Simulation summary

[PBEsol] orthorhombic La₂TiO₅, +2% biaxial strain parallel to (010), zero out-of-plane strain: E(ε) − E(0) = 9.173 meV per atom, mean in-plane stress (negative in compression) = 4.716 GPa
[MEAM (force field)] orthorhombic Fe₇Co (space group Cmmm), strained +3.6% in shear between [010] and [001]: E(ε) − E(0) = 1.734 meV per atom, τ_shear = 1.309 GPa
[rev-vdW-DF2] MoSeTe (space group P-6m2), +1% biaxial strain in the (0001) plane: E(ε) − E(0) = 2.375 meV per atom, mean in-plane stress (negative in compression) = 1.736 GPa
[PBE] double perovskite strontium magnesium tungstate (space group I4/m), +1.6% strain along [001], no Poisson relaxation: E(ε) − E(0) = 2.189 meV per atom, σ (uniaxial, tension positive) = 3.310 GPa
[PET-OMat-S (machine-learned potential)] tetragonal Fe₃Co₂ (space group I4/mmm), +1.5% (001) biaxial strain: E(ε) − E(0) = 3.860 meV per atom, mean in-plane stress (negative in compression) = 3.570 GPa
[PBEsol] SnO (tin(II) oxide), 2D form, uniaxially strained by +1% along a shortest lattice vector, transverse dimensions unchanged: E(ε) − E(0) = 0.227 meV per atom, uniaxial stress (tension positive) = 0.333 N/m
[CHGNet 0.3.0+D3(BJ) (machine-learned potential)] InGa5Te6, sheet, -1.2% biaxial strain in its plane: E(ε) − E(0) = 0.739 meV per atom, mean in-plane 2D stress (positive = tensile) = -0.264 N/m
[LDA] rhombohedral Na₂TiMoO₆ (space group R3), -3% (0001) biaxial strain: E(ε) − E(0) = 19.07 meV per atom, mean in-plane stress (negative in compression) = -9.713 GPa
[MACE-MPA-0 (machine-learned potential)] trigonal CrMoN₂ (space group P3̄m1), -2.25% (112̄0) biaxial strain: E(ε) − E(0) = 21.44 meV per atom, mean in-plane stress (negative in compression) = -16.40 GPa
[PBEsol] trigonal Si₃As₄ (space group P31c), -1.2% (0001) biaxial strain: E(ε) − E(0) = 2.153 meV per atom, mean in-plane stress (negative in compression) = -1.266 GPa
[MACE-MPA-0+D3(BJ) (machine-learned potential)] trigonal Ga₂AlP₃ (space group P3m1), -1.2% (0001) biaxial strain: E(ε) − E(0) = 3.356 meV per atom, mean in-plane stress (negative in compression) = -2.238 GPa
[PET-MAD-S 1.6 (machine-learned potential)] orthorhombic CdHgZnS₃ (space group Imm2), strained +6.75% in shear between [001] and [100]: E(ε) − E(0) = 9.687 meV per atom, τ_shear = 1.947 GPa